formula, case, method, remark, result
α-cristobalite SiO2(101) with 4.9 single silanols per nm², "reaction O-ZrCl3* + H → O-ZrCl2* + HCl (ligand's removal by a hydrogen atom; following O-H* + ZrCl4 → O-ZrCl3* + HCl; the grafted Zr is bonded to one O and one OH of the surface), 1.63 nm² cell", rev-vdW-DF2//r2SCAN+rVV10, not checked against measurements; no other adsorption site was searched, energy of adsorption of the unreacted species (exothermic taken as negative) -0.04 eV
"Si(100)-(2×1), with one H on each dimer atom", "etch step (*Ge)2(*SiH)SiF + HF(g) → (*Ge)(*SiH)SiF2 + *GeH (HF breaking the Si-Ge back bond; Ge in place of two of the site's Si neighbours), 1.18 nm² cell", RPBE//r2SCAN+rVV10, not checked against measurements, adsorption energy of the unreacted molecule (negative = exothermic) -0.07 eV; reaction energy with the separated reactants as the zero of energy -0.24 eV